First-principles data

Task: estimate the DFT (r2SCAN) result for WZn2MgO6 (space group R3, no. 146).
Answer: isochoric specific heat at 298 K 0.438 J/(g K)

Task: estimate the DFT (r2SCAN) result for Hf3SiO8 (space group P-43m, no. 215).
Answer: highest polar longitudinal frequency 894 cm-1